DFT results

formula	symmetry	functional	remark	enthalpy of mixing ΔH_mix from the P21/m end members Sn2S3Se and Sn2S3Te [meV/atom]
monoclinic ordered SnS1.5Te0.25Se0.25	No. 6	DFT-LDA	doubtful: it includes the strain energy of another functional's geometry	4.837